Calculated properties

Hf2Ti2VSi3 in Pm, monoclinic, +1.5% biaxial strain parallel to (010), zero out-of-plane strain / DFT-PBE / average nearest-neighbor distance 2.569 Å / minimum first-shell distance around Hf 2.702 Å / longest Hf–neighbour distance in the first coordination sphere 2.944 Å
K2Hg3Si2S8 in C2, on the lattice of K2Hg3Ge2S8 / DFT-PBEsol / average nearest-neighbor distance 2.333 Å / ⟨d⟩ from the Si site to its 4 NNs 2.143 Å
HfCrN2 in P-6m2, hexagonal, at the lattice parameters of HfMoN2 / DFT-PBE (remark: doubtful) / average nearest-neighbor distance 2.189 Å / ⟨d⟩ from the Cr site to its 6 NNs 2.129 Å
CuZn5O6 in P3m1, +0.75% shear strain between [11-20] and [0001] / DFT-PBEsol / average nearest-neighbor distance 1.962 Å / minimum first-shell distance around O 1.946 Å / longest O–neighbour distance in the first coordination sphere 2.003 Å
antiferrodistortive SrTiO3, -3.6% biaxial strain parallel to (001), zero out-of-plane strain / DFT-PBE / average nearest-neighbor distance 2.055 Å / minimum first-shell distance around Sr 2.551 Å / longest Sr–neighbour distance in the first coordination sphere 2.940 Å
MgGa2N2F2 in F-43m, cubic, at the lattice parameters of MgAl2N2F2 / DFT-r2SCAN / average nearest-neighbor distance 1.946 Å / ⟨d⟩ from the Ga site to its 3 NNs 1.926 Å
Sr2Mn2ZnSn3 in I4mm, tetragonal, at the lattice parameters of Sr2Mn2ZnBi3 / DFT-PBEsol / average nearest-neighbor distance 2.916 Å / mean distance between the Sn site and its first-shell neighbors 3.238 Å
WTe2, sheet, +1.6% uniaxial strain in its plane, at right angles to a shortest lattice vector / DFT-PBEsol / average nearest-neighbor distance 2.709 Å / geometric thickness (center to center of the outermost atoms) 3.602 Å / minimum first-shell distance around W 2.709 Å / longest W–neighbour distance in the first coordination sphere 2.719 Å / in-plane transverse strain -0.219 %